DFT results

ytterbium oxide chloride (YbOCl) (R-3m), 6 GPa by r²SCAN+D3(BJ) => dilatation ΔV/V -8.896 %
W2MoS6 (Cm), +2.4% (001) biaxial strain by GFN1-xTB (tight binding) (remark: doubtful: it relaxed to a cell whose proportions differ from the given one's by over 8%) => strain energy 7.704 meV/atom, mean biaxial stress (tension positive) 2.796 GPa
Pb5S2Se3 (I4/mmm), +3% (001) biaxial strain by HSE06 => calculated smallest direct gap 0.934 eV, strain energy 19.79 meV/atom, mean biaxial stress (tension positive) 3.432 GPa
BaC2 (C2/c) by r²SCAN => softest optical mode frequency at q = 0 (negative if unstable) 46.37 cm⁻¹
Cs2Na2MgZnO4 (C2) by r²SCAN => heat of formation -1.71 eV/atom
WNi3Mg2 (P4/mmm) by r²SCAN+rVV10 => electronic DOS in a window of about ±0.4 eV centered on the Fermi energy 0.534 states/eV per atom
Pb4SnTe5 (I4/mmm) by r²SCAN+rVV10 (remark: doubtful: it includes the strain energy of another functional's geometry) => heat of formation -0.46 eV/atom
MoN2F4 (P-1), 4 GPa by rVV10 (remark: without LO-TO splitting) => highest Γ-point phonon frequency 2322 cm⁻¹
Ba2SrMn2O8 (R-3m) by HSE06 => mean atomic volume 15.1 Å3/atom
Nb4GaSi (I422), on the lattice of Zr4GaSi by HSE06 => calculated energy gap 0.00 eV
In2S2Te (I41md) by PET-MAD-S 1.6 (machine-learned potential) => modulus of rigidity (Hill average) 12.16 GPa, VRH Young's modulus 30.04 GPa, single-crystal elastic constant C11 39.03 GPa, single-crystal elastic constant C12 9.73 GPa, single-crystal elastic constant C13 10.26 GPa, single-crystal elastic constant C33 32.50 GPa
BiCuSeO (P4/nmm), at 3 GPa by PBEsol (remark: without LO-TO splitting) => highest Γ-point phonon frequency 430 cm⁻¹
MgZn5Se6 (P3m1) by PBE0 => calculated energy gap 3.22 eV
NaAlSe2 (P-3m1) by r²SCAN => lattice constant a 3.741 Å, lattice parameter c 6.899 Å, ρ 4.128 g/cm^3, average distance from each atom to its closest neighbor 2.677 Å
TiTaHfRu3 (P3m1), using the TiTaNbRu3 cell parameters by r²SCAN => average distance from each atom to its closest neighbor 2.671 Å, average nearest-neighbor distance at the 14-coordinate Hf site 2.900 Å
chalcopyrite copper gallium ditelluride, -1.5% strain applied along the [110] axis by MGGAC => calculated smallest direct gap 1.485 eV; vs observed: unstrained CuGaTe2 (chalcopyrite, I-42d): band gap 1.23 eV